## fluorite-type SnO2 (Fm-3m, no. 225)
SevenNet-l3i5 (machine-learned potential) results
energy relative to the P3221 phase: -74.56 meV per atom

## rhombohedral CdZnSeTe (R3m, no. 160), biaxial ε∥ = +1.6%, (0001) plane
HSE06@PBE results
calculated electronic band gap: 1.35 eV